Computed values

[PBE+D3] zinc monoselenide (ZnSe), thin film exposing the (110) face, about 12 Å thick, with Te for the outermost Se: electron affinity = 3.5 eV